Computed values

formula	case	theory	remark	result
bare Ge(100), with buckled dimers (p(2×2))	O atom (bonded to H and C) of intact adsorbed HCOOH, coverage 0.78 per nm²	r²SCAN on r²SCAN+rVV10 geometries	less sure, as electrons probably drifted into a level that the hole pulls down	Bader charge on O in the core-hole state, including the charge of the hole -0.73 e; screening electrons gained by the adsorbate with the core hole (Bader count, which overstates charge transfer) 0.41
polar Pca2₁ HfO2 with cation-site Al and anion-site F fractions of 6.25% and 3.12% respectively	at zero stress, single quasirandom Hf30Al2O62F2 supercell without domain walls, tensor axes: 1 long axis, 3 along P (P = 0 in fluorite)	DFT (LDA)	not checked against measurements	stiffness tensor element c44 75 GPa; stiffness tensor element c55 78 GPa; stiffness tensor element c66 127 GPa